Computed values

formula	case	theory	remark	lower limit of the base-10 logarithm of the rate of uptake on TaN(100) relative to that on SiO2 at 150 °C	lower limit of the base-10 logarithm of the rate of uptake on TaN(100) relative to that on SiO2 at 250 °C	lower limit of the base-10 logarithm of the rate of uptake on TaN(100) relative to that on SiO2 at 350 °C	upper limit of log10 of the uptake rate on TaN(100) over that on SiO2 at 150 °C	upper limit of log10 of the uptake rate on TaN(100) over that on SiO2 at 250 °C	upper limit of log10 of the uptake rate on TaN(100) over that on SiO2 at 350 °C
bare cubic TaN(100), distorted versus amorphous SiO2 with 4.1 OH per nm²	initial uptake of bis(ethylbenzene)molybdenum with no inhibitor, precursor at 10 Pa	transition-state theory on optB88-vdW//r²SCAN+rVV10 (no better than guessing on published processes)	r2SCAN+rVV10 missed its lab check on sticking probabilities; first steps on ideal surfaces, not a film's selectivity; one patch of a glass that a learned potential made; the limits are for a further step that takes 1 s or no time; the slab has a lower form; this approach missed its lab check on selectivity; uptake on SiO2 is rough; uptake on TaN(100) may be too high	0.0	2.0	2.6	3.2	6.3	8.4